crystal & space group & case & theory & remark & result \\
\hline
delafossite CuAlO2 & R-3m & -2% uniaxial strain along [0001] & AM05 & - & energy relative to the unstrained structure 6.944 meV atom⁻¹; uniaxial stress (tension positive) -10.79 GPa \\
TiZn2Ga & P4/mmm & - & PBEsol & - & Debye temperature from elastic wave velocities 443.9 K \\
tetragonal HfTa$_{2}$Mo$_{3}$C$_{6}$ & P4/mmm & - & HISS & - & V/N 10.6 Å³/atom \\
MgZn5S2Se4 & Cm & -1% uniaxial strain along [001] & MACE-MPA-0 (machine-learned potential) & - & V/N 23.0 Å³/atom \\
trigonal GaBP$_{2}$ & P3m1 & (0001) in-plane biaxial strain of -1.5% & revTPSS & - & V/N 15.3 Å³/atom \\
vacancy-ordered double perovskite Cs$_{2}$SnBr$_{6}$ & - & - & RS-DDH & - & calculated band gap 3.49 eV \\
orthorhombic GeSSe & I2$_{1}$2$_{1}$2$_{1}$ & - & r2SCAN & - & Hill shear modulus 14.90 GPa; isotropic Young's modulus in the Voigt–Reuss–Hill (VRH) scheme 36.53 GPa; ν$_{VRH}$ 0.226; speed of sound (longitudinal, polycrystalline) 3.290 km/s; shear sound speed (polycrystalline) 1.958 km/s \\
inverse Heusler Mn$_{2}$FeAl & F$\bar{4}$3m & - & HSE12 & doubtful & bulk modulus K 80 GPa \\